Computed values

PtReSe4 (space group P2/m, monoclinic) was studied in optB88-vdW, where its electronic density of states near the Fermi level (within about 0.2 eV) equals 0.669 states/eV per atom.